First-principles data

GGA-PBEsol run on CsRbV2N4 (cesium rubidium vanadium nitride) (No. 216), -3.6% biaxial strain in the (001) plane finished: energy relative to the unstrained cell = 17.37 meV/atom, mean in-plane stress, positive in tension = -4.380 GPa
r²SCAN run on Al2InAs3 (aluminum indium arsenide) (No. 36), +1.5% uniaxial strain along [001] finished: energy relative to the unstrained cell = 2.256 meV/atom, uniaxial stress, positive in tension = 1.960 GPa
SevenNet-l3i5 (machine-learned potential) run on MnFe6Ge6 (manganese iron germanide) (No. 191), +2% uniaxial strain along [11-20] finished: energy relative to the unstrained cell = 2.503 meV/atom, uniaxial stress, positive in tension = 2.921 GPa
GGA-PBEsol run on K2PdHg2Cl8 (potassium palladium mercury chloride) (No. 12), +3% biaxial strain in the (100) plane, other dimensions held finished: energy relative to the unstrained cell = 2.945 meV/atom, mean in-plane stress, positive in tension = 0.667 GPa
GGA-PBEsol run on β-bismuth orthoniobate, -0.5% biaxial strain in the (010) plane finished: energy relative to the unstrained cell = 0.495 meV/atom, mean in-plane stress, positive in tension = -0.965 GPa
MACE-MPA-0+D3(BJ) (machine-learned potential) run on Bi2TeO6 (No. 64), -1% biaxial strain in the (100) plane finished: energy relative to the unstrained cell = 1.866 meV/atom, mean in-plane stress, positive in tension = -2.202 GPa
MACE-MPA-0 (machine-learned potential) run on Mg3ZnV2O8 (magnesium zinc vanadium oxide) (No. 166), -2.4% uniaxial strain along [0001] finished: energy relative to the unstrained cell = 3.782 meV/atom, uniaxial stress, positive in tension = -4.521 GPa
PET-OMat-S+D3(BJ) (machine-learned potential) run on K2Li2HfS4 (potassium lithium hafnium sulfide) (No. 12), +1.12% shear strain between [010] and [001] finished: energy relative to the unstrained cell = 0.136 meV/atom, shear stress = 0.189 GPa